DFT results

crystal	case	theory	nearest-neighbor Na-S distance (charge state +1) [Å]	off-center distance of the Na dopant, charge state +1 [Å]	nearest-neighbor Na-S distance (charge state -3) [Å]	off-center distance of the Na dopant, charge state -3 [Å]
CdI2-type HfS₂	sodium-on-hafnium substitution	DD-RSH-CAM	2.68	2.43	2.70	0.00